Simulation summary

compound & system & theory & remark & result \\
\hline
amorphous phase of InGaZnO$_{4}$ (270 K/ps quench) & O atom (bonded to 1 In and 2 Ga at 1.86 to 2.23 Å), defect-free, melt-quenched sample 3 & LAK on r2SCAN geometries & such values missed their lab check; a learned potential made the glass & ¹⁷O C_Q 5.04 MHz \\
Si(100)-(2×1), with one H on each dimer atom & O atom (in O3Ru; bonded to Ru, and to 2 Si of the surface; one of 2 alike) of reacted RuO4 (split into O2Ru (on Si) and 2 × O (on Si)), coverage 0.85 per nm² & r2SCAN ΔSCF on r2SCAN+rVV10 geometries & not checked against measurements; other products may be lower & chemical shift ΔE$_{b}$ of the oxygen 1s binding energy relative to oxygen bonded to ruthenium in RuO$_{4}$ vapour -3.04 eV; initial-state contribution to the oxygen 1s chemical shift from oxygen bonded to ruthenium in RuO$_{4}$ vapour -1.47 eV; final-state relaxation contribution to the O 1s chemical shift from oxygen bonded to ruthenium in the free RuO$_{4}$ molecule -1.57 eV \\